DFT results

formula  symmetry  system  method  remark  result  measured
MnCu$_{4}$In intermetallic  F$\bar{4}$3m, No. 216  under uniaxial strain of +2% in the [110] direction  r2SCAN+rVV10  -  net magnetic moment μ 0.70 μ_B/atom  -
δ-Al$_{3}$Ni$_{2}$  -  under uniaxial strain of -1% in the [11$\bar{2}$0] direction  hybrid DFT (HSE06)  -  frequency of the lowest Γ-point optical mode (negative values denote imaginary frequencies) 204.8 cm⁻¹  -
CaMgPd$_{6}$ intermetallic  P4/mmm, No. 123  -  PET-MAD-S 1.6 (machine-learned potential)  without LO-TO splitting  highest phonon wavenumber at q = 0 (without LO–TO splitting) 255 cm⁻¹  -
NiO2F  C2221  -  hybrid DFT (HSE06)  -  cell volume per atom 9.7 Å^3/atom  -
Ag$_{2}$GaBSSe$_{3}$  P1, No. 1  (001) plane strained biaxially by +2%  r2SCAN+D3(BJ)-ATM  -  cell volume per atom 20.9 Å^3/atom  -
PdNi$_{2}$Al intermetallic  P4/mmm, No. 123  at 7.5 GPa  revTPSS  -  net magnetic moment μ 0.18 μ_B/atom  -
CuGeAsS  R3m, No. 160  -  DFT (r2SCAN)  -  DOS within ~0.2 eV of E$_{F}$ 0.050 states/eV per atom  -
Zn$_{2}$InN (zinc indium nitride)  P6$_{3}$/mmc, No. 194  -  DFT-LDA  -  DOS within ~0.2 eV of E$_{F}$ 0.372 states/eV per atom  -
ordered Ba$_{0.5}$Sr$_{0.5}$CuZn  P$\bar{3}$m1, No. 164  -  DFT (r2SCAN)  -  room-temperature resistivity 19.3 μΩ·cm  -
CaAgF$_{4}$ (calcium silver fluoride)  I4/mcm, No. 140  -  DFT (PBEsol)  -  frequency of the lowest Γ-point optical mode (negative values denote imaginary frequencies) 86.79 cm⁻¹  -
fluorite-type CoSi$_{2}$  Fm$\bar{3}$m, No. 225  +2% biaxial (001) strain at constant perpendicular cell length  DFT (r2SCAN)  -  ρ$_{ab}$ (phonon-limited, 300 K) 10.24 μΩ·cm; c-axis resistivity due to electron-phonon scattering at room temperature 10.66 μΩ·cm; dimensionless electron–phonon coupling λ$_{el}$-ph 0.420; electron MFP at room temperature 9.790 nm  unstrained CoSi2 (Fm-3m): resistivity 15 μΩ cm (single crystal, 298 K, high residual resistivity from defects); unstrained CoSi2 (fluorite, Fm-3m): resistivity 15 μΩ cm (298 K, approximate)
B$_{4}$P$_{2}$AsSb  P$\bar{4}$m2, No. 115  -  hybrid DFT (HSE06)  -  shear sound speed (polycrystalline) 5.438 km s⁻¹; Debye temperature Θ$_{D}$ from the average sound velocity 746.7 K  -
wurtzite InAs  P6$_{3}$mc, No. 186  (0001) plane strained biaxially by -4.5%  DFT (PBEsol)  -  strain energy per atom 45.26 meV/atom; mean in-plane stress (negative in compression) -6.003 GPa  -
Pb2Hg2S3Se  R-3m  -  PET-OMAD-S (machine-learned potential)  -  bulk modulus K 63 GPa  -
Ag2CdPbS2Se2  Fmm2  -  optB88-vdW  -  cell volume per atom 27.6 Å^3/atom  -
Fe2Co3Ni  P4mm  -  BLYP  -  net magnetic moment μ 1.73 μ_B/atom  -
Ti$_{2}$PtIn intermetallic  P4/mmm, No. 123  -  DFT (r2SCAN)  doubtful: it includes the strain energy of another functional's geometry  formation enthalpy -0.57 eV/atom  -
ordered ZnSn$_{0.5}$Ge$_{0.5}$P$_{0.5}$As$_{1.5}$  P1, No. 1  -  PBEsol+D3(BJ)  -  electron band mass 0.04 m_e  -
ScNbFe4  F-43m  -  DFT (r2SCAN)  -  volumetric mass density 7.107 g/cc; avg. NN distance r$_{NN}$ 2.602 Å; cell length a 6.963 Å; mean bond length between the Fe site and its 6 nearest neighbours 2.462 Å  -
Ba2CoAgC  P4/mmm  at 1.5 GPa  HSE12s+SOC  doubtful: the cells may be in different spin or electronic states, so their differences needn't come from the stated change  cell volume per atom 24.3 Å^3/atom  -
ordered Hf$_{0.5}$Ti$_{0.5}$Mo  P4/mmm, No. 123  -  PET-OMAD-S (machine-learned potential)  -  elastic stiffness c44 19.37 GPa; Poisson's ratio (Hill) 0.421; polycrystalline P-wave velocity 4.229 km s⁻¹; shear sound speed (polycrystalline) 1.560 km s⁻¹; Debye temperature Θ$_{D}$ from the average sound velocity 207.1 K  -
ZrTa2NbSi2  Cm  -  r2SCAN+SOC  -  cell volume per atom 16.8 Å^3/atom  -
CaMg$_{3}$O$_{2}$S$_{2}$  C2, No. 5  -  hybrid DFT (HSE06)  -  theoretical minimum vertical band gap 4.146 eV  -
CuCd$_{2}$AlSe$_{4}$ (copper cadmium aluminum selenide)  I$\bar{4}$2m, No. 121  in the CuZn$_{2}$AlSe$_{4}$ lattice  DFT (r2SCAN)  -  avg. NN distance r$_{NN}$ 2.385 Å; mean bond length between the Cd site and its 4 nearest neighbours 2.538 Å  -